{"formula": "Pd3Mg", "sg": "I4/mmm", "xc": "WC", "mean Fermi velocity ⟨v_F⟩ [10⁵ m/s]": 2.736}
{"formula": "RbKAgP", "sg": "P21/m", "xc": "r²SCAN", "average electron effective mass [m0]": 0.39}
{"formula": "ordered K2LiAl0.5Ga0.5P2", "sg": "I222, #23", "case": "+1.5% biaxial strain in the (001) plane", "xc": "DFT-LDA", "hole conductivity effective mass (directional harmonic mean) [m0]": 1.529}
{"formula": "Zr3MoC4 (zirconium molybdenum carbide)", "sg": "I4/mmm, #139", "xc": "PET-OMAD-S (machine-learned potential)", "softest optical mode frequency at q = 0 (negative if unstable) [cm-1]": 157.2}
{"formula": "Eu-Pt compound Eu2Pt", "sg": "Fm-3m, #225", "xc": "HSE", "electronic DOS in a window of about ±0.2 eV centered on the Fermi energy [states/eV per atom]": 0.219, "near-E_F spin polarization [%]": -19.59, "largest local spin magnetic moment μ_spin [μB]": 6.729}
{"formula": "Ti-Nb-Bi compound TiNbBi", "sg": "P4/nmm, #129", "xc": "HISS", "electronic DOS in a window of about ±0.2 eV centered on the Fermi energy [states/eV per atom]": 0.329}
{"formula": "Ti-W compound Ti2W5", "sg": "Fmmm, #69", "case": "-2.25% biaxial strain in the (001) plane", "xc": "EAM (force field)", "total energy per atom referenced to zero strain [meV per atom]": 25.40, "average in-plane stress (tensile positive) [GPa]": -11.55}
{"formula": "GaAl4BP6", "sg": "Cm", "case": "+3% uniaxial strain along [010], other dimensions held", "xc": "MACE-MPA-0 (machine-learned potential)", "total energy per atom referenced to zero strain [meV per atom]": 7.562, "σ_uniaxial (tensile > 0) [GPa]": 4.056}
{"formula": "TlNiAlF6 (thallium nickel aluminum fluoride)", "sg": "P312, #149", "case": "+2.4% biaxial strain in the (0001) plane", "xc": "PBEsol+U", "hole conductivity effective mass (directional harmonic mean) [m0]": 1.289, "largest local spin magnetic moment μ_spin [μB]": 1.789, "total energy per atom referenced to zero strain [meV per atom]": 5.859, "average in-plane stress (tensile positive) [GPa]": 2.462}
{"formula": "LuZr4TiGe4 (lutetium zirconium titanium germanide)", "sg": "P4/m, #83", "xc": "SevenNet-l3i5 (machine-learned potential)", "elastic tensor component C44 [GPa]": 52.86, "Poisson's ratio (Voigt–Reuss–Hill average)": 0.329, "longitudinal wave velocity of the polycrystalline aggregate [km/s]": 4.997, "shear sound speed (polycrystalline) [km/s]": 2.525, "Debye temperature Θ_D from the average sound velocity [K]": 312.0}
{"formula": "MgIrRuNiC", "sg": "Pmmm, #47", "xc": "MACE-MPA-0 (machine-learned potential)", "remark": "without LO-TO splitting", "highest optical phonon frequency at Γ [cm-1]": 439}
{"formula": "Sc-Ni-Zn compound ScNi2Zn", "sg": "P4/mmm, #123", "xc": "r²SCAN", "elastic tensor component C13 [GPa]": 103.1, "elastic tensor component C33 [GPa]": 215.3, "elastic tensor component C44 [GPa]": 59.88, "Poisson's ratio (Voigt–Reuss–Hill average)": 0.342}